Simulation summary

Calculations on Cs2RbTaO4 (R-3) with PBE0 yield a total magnetic moment per atom of 0.00 μ_B/atom.
Calculations on Cr2AlB2 (Cmmm) with r2SCAN meta-GGA yield a ρ_calc of 5.40 g/cm^3, an energy relative to competing phases of -12 meV/atom, a cohesive energy (E_coh) of 4.98 eV/atom and an electronic density of states at the Fermi level N(EF) of 0.56 per eV per atom.
With r2SCAN+rVV10, we obtain for K3CuO2F2 (Immm) a formation energy of -2.04 eV/atom.
Calculations on a (10-13)-oriented surface of HgCd2 (P6_3/mmc) with r2SCAN+rVV10 yield a surface energy σ of 0.63 J/m2.
With an independent-particle absorption spectrum (r2SCAN+D4, shifted to HSE06's gap), we obtain for GeS (R-3m) a calculated blueshift of the optical absorption onset from the electronic band gap of 0.59 eV, a double refraction for 589 nm light of 0.347 and a real refractive index (589 nm) of 3.94. When GeS (Pnma) is measured, the refractive index is 3.48 (at 589 nm).
With r2SCAN meta-GGA, we obtain for ZnGa4ON4 (P6_3mc) a lattice thermal conductivity along the a axis at room temperature from the Boltzmann transport equation with r2SCAN of 88.05 W m-1 K-1, a κL along b at room temperature (r2SCAN, phonon BTE) of 88.05 W m-1 K-1, a c-axis lattice thermal conductivity at room temperature from the Boltzmann transport equation with r2SCAN of 49.67 W m-1 K-1, a Λ at κ_cum/κL = 0.5 (r2SCAN phonon BTE, 300 K) of 235.9 nm, a κL (avg., isotopically pure, 300 K, r2SCAN-BTE) of 83.93 W m-1 K-1 and a fractional four-phonon contribution to the inverse lifetime of heat-carrying phonons at room temperature from Boltzmann transport theory at the r2SCAN level of 4.8 %.
Calculations on Zn2PI (I-42d) with r2SCAN+rVV10 yield a dn_avg/dP of 10.03 10⁻³ per GPa, a maximum stress-optic coefficient of 30.1 per TPa, a maximum M2 (longitudinal acoustic mode) of 11.79 10⁻¹⁵ s³/kg and a highest value of the Brillouin figure n⁷p²/(ρv) of 407.2 10⁻⁹ m² s/kg.
With r2SCAN meta-GGA, we obtain for LiBa2AlS4 (P2_1/m) a 58.4 nm reflectivity calculated with time-dependent DFT of 9.6 %, a 30.4 nm reflectivity calculated with time-dependent DFT of 0.38 %, a TDDFT absorption depth at 58.4 nm of 10.3 nm and a TDDFT absorption depth at 30.4 nm of 119.1 nm.
With HSE06+D3, we obtain for In2Te3 (R-3m) a formation energy of -0.34 eV/atom. Experiment gives In2Te3 (F-43m) a formation enthalpy of -47.4 kcal/mol (298 K, combustion calorimetry).
With G0W0@r2SCAN, before the exciton, we obtain for Sc2Ti3O9 (C2/c) a calculated G0W0 band gap without excitonic effects of 4.46 eV.
Calculations on the (11-20) surface of K4Zn7Sn6Sb10 (R3m) (another cut) with r2SCAN meta-GGA (remark: may be polar) yield a surface energy σ of 0.45 J/m2.
Calculations on WMoO4 (Cmmm) with r2SCAN+U yield a bulk elastic modulus of 233 GPa.